First-principles data

## cubic Zn2SiSe4 (Fd-3m, cubic), on the lattice of Ni2SiSe4
HSE06 results
calculated min. direct gap: 0.837 eV

## Li2NbVS4 (P-6m2)
r2SCAN-L results
calculated min. direct gap: 0.739 eV